Calculations on NaMgHgF5 (space group C2/c) with DFT (r2SCAN) yield an unsigned quadrupole coupling constant (QCC) of Mg of 3.34 MHz and a highest NQR transition frequency for Mg of 0.950 MHz.
Calculations on MoWNb3 (space group C2/m) with DFT (r2SCAN) yield a bulk resistivity times mean free path along the axis where the product is largest of 8.62 ×10⁻¹⁶ Ω m².
Calculations on LiMgPtSb (space group F-43m) with DFT (r2SCAN) yield a C11 of 113 GPa, a C12 of 84.9 GPa and a C44 of 61.2 GPa.
With r2SCAN+U, we obtain for KV(SO4)2 (space group R-3) a distance between the nearest sulfur and oxygen atoms of 1.45 angstrom, a distance between the nearest vanadium and oxygen atoms of 2.01 angstrom and a distance between the nearest potassium and oxygen atoms of 2.89 angstrom.
Calculations on Mg3ZnIn2 (space group P4/mmm) with DFT (r2SCAN) yield a plasma frequency of 8.92 eV, a Fermi velocity v_F (rms) of 13.4 ×10⁵ m/s, a product of electrical resistivity ρ and carrier mean free path λ of 8.74 ×10⁻¹⁶ Ω m², an ω_p,min of 8.66 eV, a plasma frequency along the direction where it is highest of 9.05 eV and a resistivity × MFP along the best axis of 8.69 ×10⁻¹⁶ Ω m².
Calculations on BaGe2F6 (space group C2/c) with DFT (r2SCAN) yield an energy above the convex hull of 103 meV/atom, a crystal binding energy relative to isolated atoms of 4.57 eV atom⁻¹ and a ρ_calc of 4.41 g cm⁻³.
Calculations on Zn3Au2 (space group Cmcm) with DFT (r2SCAN) yield a K_0 of 125 GPa.
With DFT (r2SCAN), we obtain for ScHf3Pt12 (space group P4/mmm) a main component V_zz of the EFG tensor at Sc of 0.27 ×10²¹ V/m², a Sc quadrupolar asymmetry parameter η_Q of 0.00, an unsigned quadrupole coupling constant (QCC) of Sc of 1.44 MHz and a highest NQR transition frequency for Sc of 0.308 MHz.